First-principles data

Within DFT-r2SCAN, Cr2NiPd6 (space group Fmmm) is found to have a mean Bader effective charge Q_B of Cr of 0.96 e, a mean Bader effective charge Q_B of Ni of 0.15 e and a mean Bader effective charge Q_B of Pd of -0.35 e.
CeNiSnH (space group Pnma) was studied in DFT-r2SCAN, where its EFG V_zz (H) equals 0.59 ×10²¹ V/m², its electric field gradient asymmetry η at the hydrogen nucleus equals 0.08, its absolute value of eQV_zz/h at the hydrogen nucleus equals 0.041 MHz and its highest H NQR frequency equals 0.031 MHz.
LaAl2Ge2 (space group I4/mmm) was studied in DFT-r2SCAN, where its λ_dip (reflectance) equals 650 nm and its reflectance R(λ_dip) equals 53 %.
Within r2SCAN shifted to the HSE06 gap, Ba₃Rh₂O₉ (space group #167) is found to have a refractive index for 589 nm light polarised normal to the c axis of 3.17 and a refractive index along the c axis at 589 nm of 3.64.
Within DFT-r2SCAN, Na₂ScPaSe₄ (space group #10) is found to have a Sc–Se nearest-neighbor distance of 2.77 Å, a Pa–Se nearest-neighbor distance of 2.87 Å and a Na–Se nearest-neighbor distance of 2.93 Å.
MgNiGeO₄ (space group #74) was studied in r2SCAN+U, where its shear modulus of elasticity equals 79.4 GPa, its elastic modulus (E) equals 207 GPa, its Poisson coefficient equals 0.30, its volumetric mass density equals 5.06 g/cc, its modulus of hydrostatic compression equals 177 GPa and its A_U equals 1.1.
Within DFT-r2SCAN, MgGeN2 (space group Cm) is found to have an electron effective mass for density of states calculations of 0.24 m_e, an effective conduction band density of states (300 K) of 3e+18 cm^-3, an energy offset of the second conduction band from the first of 1.54 eV, a m_h* of 1.4 m_e, a m_dh* of 6.4 m_e and an effective valence band density of states (300 K) of 4.1e+20 cm^-3.
Within DFT-r2SCAN, TaV4Mo5 (space group P4/mmm) is found to have a partial DOS of Ta 5d states at E_F per eV and Ta atom of 0.37, a partial DOS of V 3d states at E_F per eV and V atom of 0.62 and a partial DOS of Mo 4d states at E_F per eV and Mo atom of 0.50.
Within DFT-r2SCAN, RhPd₂PtSn₂ (space group #26) is found to have a lightness (L*) of 79, a color coordinate a* of 2, a color parameter b* of 6 and a CIELAB chroma C* of 6.
Ni₂AlP (space group #14) was studied in DFT-r2SCAN, where its bulk modulus B_0 equals 163 GPa.
SbNS (space group #14) was studied in r2SCAN+rVV10, where its average volume per atom equals 30.4 Å3/atom.
CaScPu₂O₈ (space group #3) was studied in r2SCAN+U, where its Pu–O nearest-neighbor distance equals 1.97 Å, its Sc–O nearest-neighbor distance equals 2.12 Å and its Ca–O nearest-neighbor distance equals 2.26 Å.
Within DFT-r2SCAN, AgHg3F7 (space group C2/m) is found to have an average volume per atom of 15.6 Å3/atom.
Ca₂Zn₃In₅ (space group #72) was studied in DFT-r2SCAN, where its real part of the dielectric constant at a wavelength of 633 nm equals -4.3 and its imaginary dielectric function ε_2(633 nm) equals 30.
TiW₂Ir₉ (space group #123) was studied in DFT-r2SCAN, where its reflectivity (450 nm) equals 64 %, its reflectivity (550 nm) equals 65 %, its reflectivity (633 nm) equals 64 % and its reflectivity (650 nm) equals 63 %.
Within DFT-r2SCAN, GdNiAl (space group #189) is found to have an absolute value of eQV_zz/h at the aluminum nucleus of 3.54 MHz and a highest Al NQR frequency of 1.01 MHz.